crystal, space group, method, volume [Å³ per atom]
CuNiSn4, No. 123, DFT-HSE06, 21